At the r2SCAN meta-GGA level, Mg at the Σ7 (21-30)[0001] symmetric tilt grain boundary in hcp Ru (1.64 solute atoms per nm²) (remark: this method missed its lab check) shows a strongest-binding-site segregation energy, relative to the most stable site in bulk Ru (negative if bound) of -1.65 eV.